DFT results

formula	symmetry	system	functional	remark	isotropic ¹¹⁵In hyperfine coupling a [MHz]	axial ¹¹⁵In hyperfine coupling b (A∥ = a + 2b) [MHz]
InGaZnO4	P2/m	Al on Ga's site next to Zn on Ga's site, Ga and Zn ordered in rows, charge 0, spin 1/2, about Cs symmetry, nucleus: In with 6 O at 2.15 to 2.27 Å, 3.12 Å from the atom with the most spin	DD-PBE0 on HSE06 geometries	the isotropic part lacks core polarization	-12.7	-0.63
bixbyite In2O3	Ia-3	interstitial N, charge +1, spin 1, about C1 symmetry, nucleus: In with 6 O at 2.09 to 2.36 Å and 1 N at 2.33 Å, 2.33 Å from the atom with the most spin	PBEsol on HSE06 geometries	the isotropic part lacks core polarization	-7.92	3.84